Computed values

PBEsol predicts that monoclinic Ag$_2$Al$_2$S$_3$O in Pc, #7 has an E$_f$ of -1.03 eV per atom.
HSE06 predicts that ZrSiC2 in Pmn21 (remark: doubtful: it includes the strain energy of another functional's geometry) has an E$_f$ of -0.23 eV per atom.
PET-OMAD-S (machine-learned potential) predicts that tetragonal Pb$_6$CdTe$_7$ in I4/mmm, #139 has an E$_f$ of -0.35 eV per atom.
PBEsol gives rhombohedral Ag$_3$SbTe$_3$ in R3c, #161 an E$_f$ of 0.00 eV per atom.
optB88-vdW gives Sr4BiTe2Br in I4/mmm an E$_f$ of -1.72 eV per atom.
HSE06 predicts that tetragonal InAsO$_4$ (indium arsenate) in I4$_1$/a, #88 has an E$_f$ of -1.42 eV per atom. In the lab, InAsO4 (phase not stated) shows a formation enthalpy of -233.8 kcal/mol (298 K).
LDA gives trigonal Sn$_3$S$_2$Se$_4$ in P3m1, #156 an E$_f$ of -0.37 eV per atom.
PBEsol gives orthorhombic Cs$_4$Mg$_2$Cd$_2$As$_3$P in Fmm2, #42 an E$_f$ of -0.56 eV per atom.